Calculated properties

gaseous B(iPr)Cl2, name: dichloro(isopropyl)borane by binary-encounter-Bethe (BEB) theory on G0W0 levels//ωB97X-D3(BJ) (remark: not checked against measurements) -> electron kinetic energy at the ionisation cross-section peak (E_peak) 71 eV
HfF(ads) → Hf(ads) + F(ads) on Si-terminated HfSi(210) in the b < c < a axis setting by optB88-vdW//rev-vdW-DF2 (remark: the same calculation in rev-vdW-DF2 missed its lab check) -> activation barrier relative to the adsorbed reactant 1.44 eV
thermal ALD cycle CoH(PF3)4 → purge → SiHCl3 → purge → H2 → purge for CoSi on the Co/Si-terminated (100) surface of CoSi, doses: 10 Pa for 2 s then 100 Pa for 10 s then 100 Pa for 10 s, with 5 s purges by a mean-field microkinetic model on r2SCAN+rVV10//rev-vdW-DF2 (worse than guessing on published processes) (remark: this model missed its lab check; growth from the precursor alone may be false; some by-products' volatility is assumed; the slab's lower magnetic state isn't used; no growth of CoSi; that may be false, as this functional puts deposition too far uphill; not yet steady) -> net per-cycle Si growth at 100 °C 0.025 atoms/nm²
zinc-blende indium phosphide, Si–vacancy defect pair (Si_In–V_P), charge 0, Cs symmetry, local vibrational mode: the highest of 6 by HSE06 at r2SCAN's lattice -> ω_harm (64-site cell, 1 k-point) 378 cm^-1
SiCl2SiCl3–Cl bond-breaking step Si2Cl6* → SiCl2SiCl3* + Cl* on Si-terminated t-MoSi2(112) with 3.2 N(CH3)2 nm⁻² preadsorbed, 1.24 nm² cell by harmonic transition-state theory on r2SCAN+rVV10//rev-vdW-DF2 (remark: the same calculation in rev-vdW-DF2 missed its lab check on clean surfaces' barriers; the barrier may be too low, as DFT didn't follow the whole path; may be too fast, as any rise to the separated fragments isn't counted) -> log10 of the rate constant of the forward reaction in s⁻¹ at 200 °C 2.4, log10 of the rate constant of the forward reaction in s⁻¹ at 300 °C 4.3, log10 of the rate constant of the forward reaction in s⁻¹ at 400 °C 5.7, base-10 logarithm of the reaction probability per incident gas molecule at 300 °C, if not blocked by the layer -7.7
indium gallium oxide (amorphous, 3 In per 1 Ga), O atom (bonded to 4 In at 2.06 to 2.26 Å), defect-free, quenched sample 7 by r2SCAN (remark: such values missed their lab check; a learned potential made the glass) -> C_Q (e²qQ/h) of ¹⁷O 2.42 MHz, EFG asymmetry parameter η 0.35
4H-silicon carbide, Ti–H defect pair (Ti_Si–H_i), 4H polytype, charge 0, spin 1/2, on the quasi-cubic site of Si, about Cs symmetry, nucleus: Si with 4 C at 1.88 to 1.91 Å, 3.39 Å from the atom with the most spin by r2SCAN on HSE06 geometries (remark: this charge is never the stable one) -> spin-up minus spin-down electron count in the atom's Voronoi cell 0.019 electrons
hydroxylated MgO(111), with 13.1 bridging OH per nm², recoil ejection of OH from the surface, kick along the outward normal to the group OH as a whole, which has 3 O-Mg bonds to the surface and whose O lies 0.96 Å below the highest atom, 0.91 nm² cell at 0 K, one trajectory after a recoil of 6.9 eV by r2SCAN molecular dynamics (remark: the fragment may still share charge with the slab where its flight was stopped) -> potential energy change ΔV at 54.31 fs along the trajectory 4.41 eV
SrF2(111), reaction Sr(acnac)* + F* + Hacnac(g) → Sr(acnac)2* + HF(g) (acnac = 4-iminopent-2-en-2-olate) at a top Sr atom (originally bonded to 7 F), 1.29 nm² cell by r2SCAN+rVV10 (remark: not checked against measurements) -> ΔE_rxn for the ligand-uptake step 0.80 eV
P42/nmc tetragonal HfO2 containing 6.25% lanthanum and 6.25% vanadium on the metal sites, stress-free, one quasi-random Hf28La2V2O64 cell by HSE06 on r2SCAN+rVV10 geometries (remark: the same calculation in r2SCAN+rVV10 missed its lab check; the tetragonal cell is distorted, and is tetragonal only on average) -> ΔE relative to the polar Pca2_1 phase -26.4 meV per formula unit
uncovered (110) face of tungsten, O atom (in C4H10AlO; bonded to C and Al, and to W of the surface) of the adsorbed product of the step AlMe2(OiPr) → AlMe(OiPr)* + Me*, coverage 0.88 per nm² by RPBE ΔSCF on r2SCAN+rVV10 geometries (remark: not checked against measurements; the product may have lower forms) -> core-level O 1s binding-energy shift (relative to O bonded to C and Al in gaseous AlMe2(OiPr), after adding the adsorbate-free surface's work function) -0.36 eV
HCOOH* dissociation to COOH* + H* on CH2CHCH2/Ir(111) with 2.9 CH2CHCH2 species/nm², 1.03 nm² cell by harmonic transition-state theory on rev-vdW-DF2 (remark: this method missed its lab check on clean surfaces' barriers; any barrier to entering the layer is left out) -> base-10 logarithm of the reaction probability per incident gas molecule at 300 °C, if not blocked by the layer -4.7
germanium (Fd-3m), ordered alloy formed by replacing 1 out of every 16 Ge atoms with Be, neutral Ge15Be cell of symmetry R3m, in tension along [111], other stresses relaxed by r2SCAN -> interatomic distance of the most elongated Ge-Be neighbor pair at 0% strain in tension 2.274 angstrom, interatomic distance of the most elongated Ge-Be neighbor pair at 1% strain in tension 2.285 angstrom, interatomic distance of the most elongated Ge-Be neighbor pair at 2.5% strain in tension 2.293 angstrom, interatomic distance of the most elongated Ge-Be neighbor pair at 5% strain in tension 2.299 angstrom, interatomic distance of the most elongated Ge-Be neighbor pair at 7.5% strain in tension 2.324 angstrom, interatomic distance of the most elongated Ge-Be neighbor pair at 10% strain in tension 2.372 angstrom
Si2Cl6* → SiCl2SiCl3* + Cl* on the Si-terminated NiSi2(111) surface with 5.2 CH2CHCH2/nm² preadsorbed, 1.15 nm² cell by r2SCAN+rVV10//rev-vdW-DF2 (remark: the same calculation in rev-vdW-DF2 missed its lab check on clean surfaces' barriers; the layer has a lower arrangement that the search missed; the surface itself rearranges; the search may have missed a lower arrangement of the layer; the barrier may be too low, as DFT didn't follow the whole path) -> TS energy vs. gas-phase reactant 1.78 eV
reaction Al(dmap)(CH3)2* → Al(CH3)2* + dmap* on Al/Cu-terminated θ-CuAl2(101), dmap: 1-dimethylamino-2-propoxide by rev-vdW-DF2 (remark: DFT didn't follow the whole path) -> breaking Al-O bond distance at the TS 3.13 angstrom, magnitude of the imaginary frequency at the transition state in the rigid-slab approximation 62 cm^-1, total net Bader charge of the adsorbed species in the TS geometry -0.49 e, zero-point energy correction to the forward activation energy -0.04 eV
CrO2Cl2 + SiH2Cl2 → CrH(O)2Cl + SiHCl3 (gas-phase ligand exchange) by r2SCAN-D4//ωB97X-D3(BJ) (remark: not checked against measurements) -> enthalpy of the singlet transition state relative to the separated reactants at 298 K 95.5 kJ/mol
cubic Sc2O3 (Ia-3), interstitial Cl, in the lowest form on its migration path by HSE06 (remark: a rival form or path lies close; not checked against measurements) -> lowest principal elastic dipole moment at charge +1 and EF = Ev (positive sign: defect expands the lattice) 14.0 eV, middle eigenvalue of the elastic dipole tensor, charge state +1, EF at the valence band maximum (positive for lattice expansion) 21.5 eV, largest principal elastic dipole component, q = +1, Fermi level referenced to and set at the VBM (positive sign for lattice dilation) 31.8 eV
EtSH adsorbed on bare β-Si3N4(10-10), coverage 0.76 per nm², intact by r2SCAN+rVV10 -> q_ads (Bader, net) 0.09 e, change in vacuum level on adsorption -1.26 eV
bare Mo(110), surface Mo atom (bonded to 10 Mo, and to 2 C and Ru of the adsorbate; 0.2 Å above the adsorbate-free surface's top heavy atom) beside intact adsorbed RuCp2, coverage 0.89 per nm² by PBEsol ΔSCF on r2SCAN+rVV10 geometries (remark: its lab check passed, but had no case like this; partly dissociated, with a bond stretched by over 18%) -> Mo 3d5/2 binding energy (referenced to the Fermi level, calibrated to one measured line) 228.07 eV, Mo 3d5/2 chemical shift referenced to the substrate's own Mo 3d5/2 line 0.17 eV
WN (Pm-3m), Ga on N's site, rich limits set by the pure elements or spontaneous vacancies, ignoring other compounds by RPBE on r2SCAN geometries (remark: not checked against measurements) -> dissolution energy of Ga from bulk Ga (W-rich) 2.73 eV, dissolution energy of Ga from bulk Ga (N-rich) 3.21 eV
adsorbate cyclo[C(CH2CH2)CHCHCHCH] on a RuAl(110) slab with Al and Ru both in the terminating layer by rev-vdW-DF2 (remark: this method missed its lab check) -> ΔEf [CH4(g)/H2(g) reference] 5.60 eV
Al on Si's site with added H near the interface of nitrided SiO2 on 4H-SiC(11-20), 2.1 Å into the 4H-SiC from interface 1 by HSE06 (remark: one site in one model; one charge is only metastable; its depth differs with its charge; this method missed its lab check) -> 0/-2 CTL referenced to the 4H-SiC VBM 3.56 eV
indium gallium oxide (amorphous, 1 In per 5 Ga), Ga atom (bonded to 4 O; 3.56 Å from the defect) at an O vacancy holding one H (charge -1; as H on metal; the missing O was bonded to 1 In and 2 Ga; nearest metals Ga at 1.8 Å, In at 2.1 Å, Ga at 2.1 Å, Ga at 3.4 Å and Ga at 3.6 Å) by r2SCAN (remark: such values missed their lab check; a learned potential made the glass; metals trap two of the electrons, and in HSE06 such forms are almost never as stable as charge +1) -> ⁷¹Ga quadrupole coupling constant (C_Q) 18.7 MHz, EFG asymmetry parameter η 0.77
bare Ni(111), ordered monolayer of the phosphonic acid C18H39O3P (R-PO(OH)2 → RPO3* + H2, R = octadecyl), 3.21 molecules per nm², 1 per cell by rev-vdW-DF2 (remark: this kind of calculation missed its lab check; such changes were mostly too negative) -> overlayer-induced change in work function ΔW -0.93 eV
SiH2(NHtBu)2 adsorbed on Si(111), with one Cl on each top Si atom, coverage 0.65 per nm², intact by r2SCAN+rVV10 -> q_ads (Bader, net) 0.03 e, change in vacuum level on adsorption 0.08 eV
amorphous InGaZnO_x (In/Ga/Zn molar ratio 3/1/2), O atom (bonded to 3 In and 1 Zn; 3.70 Å from the defect) at interstitial H (charge -1; as a hydroxyl; nearest metals Ga at 2.6 Å, In at 2.7 Å, In at 2.7 Å, Zn at 2.8 Å and Zn at 2.8 Å) by LAK on r2SCAN geometries (remark: such values missed their lab check; a learned potential made the glass; metals trap two of the electrons, and in HSE06 such forms are almost never as stable as charge +1; includes a lasting rearrangement of the glass) -> C_Q (e²qQ/h) of ¹⁷O 2.56 MHz
amorphous In-Ga-Zn oxide (In:Ga:Zn = 2:1:1), In atom (bonded to 7 O; to 6 O without the defect; 2.98 Å from the defect) at an O vacancy with one H 2.1 Å away (charge -1; as H on metal; the missing O was bonded to 2 Ga and 1 Zn; the metals nearest to the vacant site are Ga at 1.6 Å, Zn at 1.9 Å, Ga at 1.9 Å, Ga at 2.7 Å and Zn at 3.4 Å) by LAK on r2SCAN geometries (remark: such values missed their lab check, which had only other elements; a learned potential made the glass; it may ionize in a larger cell; metals trap two of the electrons, and in HSE06 such forms are almost never as stable as charge +1) -> ¹¹⁵In nuclear quadrupole coupling constant (C_Q) -189 MHz
monoclinic HfO2 (P21/c) with compensating vacancies on 1.56% of the O sites and 6.25 cat.% La successively filling adjacent cation planes perpendicular to the b axis of the polar phase, stress-free, Hf30La2O63 cell by r2SCAN+rVV10 -> crystal density 9.912 g/cc, effective polar phonon wavenumber 330 cm^-1
adsorbed Ru monomer on a pseudomorphic Co double layer on Rh(111) by RPBE (remark: the same calculation in r2SCAN+rVV10 missed its lab check on metal adatoms; it's partly embedded in the top layer; functionals disagree on its spin; the added element's arrangement is assumed) -> adatom adsorption energy E_ads (gas-phase atom as zero, negative if bound) -4.478 eV
wurtzite gallium nitride (P63mc), Fe–O defect pair (Fe_Ga–O_N), charge +1, spin 5/2, about Cs symmetry, nucleus: Ga with 4 N at 1.94 to 1.95 Å, 3.2 Å from the atom with the most spin, mean of 2 alike by PBEsol on HSE06 geometries -> ⁶⁹Ga quadrupole coupling constant -4.36 MHz, spin-up minus spin-down electron count in the atom's Voronoi cell 0.016 electrons
first intermediate in the aqueous cleavage of the Si-N bond of Si(NH2)F2-NHSiH3 (a cluster model of silicon nitride) by F⁻ with NH4⁺, 3 further explicit waters, etchant at 1 mol/L, its parts already together, associative path; at this point: adduct by B3LYP-D4/C-PCM -> distance between the central Si and the leaving N 1.724 angstrom
Mg at the fcc Cu Σ7(111) twist grain boundary, substituting on the most open Cu site, one solute atom per 1.16 nm² by r2SCAN (remark: this method missed its lab check) -> segregation energy ΔE_seg from a bulk Cu substitutional site (negative if bound) -0.21 eV